gaseous Co(SiH3)(CO)4, name: tetracarbonyl(silyl)cobalt by B2GP-PLYP-D3(BJ)//ωB97X-D3(BJ) (remark: not checked against measurements; the double hybrid and the other functionals disagree; spin-contaminated) → VIE 10.37 eV, adiabatic ionisation energy 10.02 eV, vertical EA -1.63 eV, adiabatic electron affinity (EA_a) -0.70 eV, VDE (anion) 0.61 eV
gaseous InBr3, name: indium tribromide by ωB97M-V//ωB97X-D3(BJ) (remark: not checked against measurements) → VIE 10.83 eV, adiabatic ionisation energy 10.18 eV, vertical EA 1.21 eV, adiabatic electron affinity (EA_a) 2.43 eV, VDE (anion) 3.38 eV
gaseous AlCpH2, name: (cyclopentadienyl)dihydridoaluminium by ωB97M-V//ωB97X-D3(BJ) (remark: not checked against measurements) → VIE 8.52 eV, adiabatic ionisation energy 8.24 eV
gaseous SnCl3(acac), name: (acetylacetonato)trichlorotin by ωB97M-V//ωB97X-D3(BJ) (remark: not checked against measurements) → VIE 9.65 eV, adiabatic ionisation energy 8.94 eV, vertical EA 0.84 eV, adiabatic electron affinity (EA_a) 1.99 eV, VDE (anion) 3.32 eV